Simulation summary

| Formula | Space group | Case | Functional | CBM effective mass [m₀] |
|---|---|---|---|---|
| orthorhombic lanthanum tantalate | Pbca, No. 61 | +2.4% biaxial strain in the (001) plane | rev-vdW-DF2 | 0.73 |